Calculated properties

r2SCAN+rVV10 run on one HCl molecule on free-standing graphene with a six-atom pore (one ring) (remark: r2SCAN+rVV10 missed its lab check on the few such cases measured; the molecule can also react with the sheet) finished: E(physisorbed system) − E(clean surface) − E(free adsorbate) = -0.255 eV
DFT-r2SCAN run on low-density a-InGaZnO4 model with ρ = 4.75 g·cm⁻³, O atom (bonded to 1 In, 1 Ga and 2 Zn; 3.11 Å from the defect) at two interstitial H from a split H2 (charge 0; as one H on metal and a hydroxyl; the metals nearest to either H are In at 1.7 Å, Zn at 2.4 Å, Zn at 2.4 Å, In at 2.8 Å and Zn at 3.4 Å) (remark: not checked against measurements; a learned potential made the glass; the structure isn't a minimum in HSE06; with the core hole its sign may differ) finished: initial-state ΔBE(O 1s) vs. the O mean in the defect-free film = 0.76 eV, initial-state oxygen 1s core-electron binding energy minus that of the same atom without the defect = -0.03 eV
HSE06 on r2SCAN geometries run on InP (F-43m) with Sb on 6.25% of the P sites (1.2×10²¹ cm⁻³), periodic array of neutral dopants, at the undoped r2SCAN+rVV10 lattice, no spin-orbit coupling (remark: this method missed its lab check) finished: theoretical ΔE_g on doping (host-like band edges) = -0.057 eV
DFT-HSE06 run on interstitially incorporated O close to where an amorphous Al2O3 film meets bixbyite-phase In2O3(001), 5.0 Å into the amorphous Al2O3 from interface 1, bonded to 2 Al + 1 O at charge 0, bonded to 3 Al at charge -2, Fermi level at the VBM of bixbyite In2O3, against O2 molecules (remark: one site in one model; its depth differs with its charge; not checked against measurements) finished: ΔH_f (q = -1) = 3.63 eV, ΔH_f (q = -2) = 5.29 eV